Simulation summary

two-atom system of uncharged H and Ru in free space, lowest electronic state found, head-on collision, by centre-of-mass energy
functional: scalar-relativistic r2SCAN
remark: not checked against measurements
minimum approach distance at an energy of 1000 eV: 0.1886 Å
minimum approach distance at an energy of 3000 eV: 0.101 Å

*C2H6 → *C2H5 + *H over Cu(111)
functional: RPBE//rev-vdW-DF2
apparent activation barrier, referenced to the gas-phase reactant: 1.93 eV

loss of the acetylacetonate ligand from Al(CH3CH(CH2)CH3)(acac)* to give Al(CH3CH(CH2)CH3)* and acac* on Al/Ir-terminated IrAl(110), acac: acetylacetonate
functional: rev-vdW-DF2
remark: this method missed its lab check; the saddle has no imaginary mode on a rigid slab; the surface itself rearranges
energy barrier for the surface reaction from the adsorbed initial state: 1.38 eV

two-atom system of uncharged B and Cl in free space, lowest electronic state found, relative to the separate atoms
functional: scalar-relativistic r2SCAN
remark: not checked against measurements
interaction energy ΔE_int at 0.7 Å: 101.6 eV
interaction energy ΔE_int at 0.8 Å: 64.64 eV
interaction energy ΔE_int at 0.9 Å: 38.15 eV
interaction energy ΔE_int at 1 Å: 20.71 eV
interaction energy ΔE_int at 1.1 Å: 9.736 eV
interaction energy ΔE_int at 1.2 Å: 3.009 eV